DFT results

r²SCAN+rVV10 gives the point defect Co$_{\mathrm{Sb}}$ in alpha-Sb$_2$Te$_3$ a minimum Co–Te interatomic distance in charge state -1 of 2.72 Å, a distance of the Co atom from the lattice site, charge -1 of 0.12 Å, a minimum Co–Te interatomic distance in charge state -2 of 2.69 Å and a distance of the Co atom from the lattice site, charge -2 of 0.11 Å. DD-RSH-CAM gives Co on Mo's site in 2H-MoTe2 [P63/mmc] (remark: this charge state isn't settled) a minimum Co–Te interatomic distance in charge state +1 of 2.71 Å, a distance of the Co atom from the lattice site, charge +1 of 0.13 Å, a minimum Co–Te interatomic distance in charge state 0 of 2.71 Å, a distance of the Co atom from the lattice site, charge 0 of 0.09 Å, a minimum Co–Te interatomic distance in charge state -1 of 2.69 Å and a distance of the Co atom from the lattice site, charge -1 of 0.03 Å.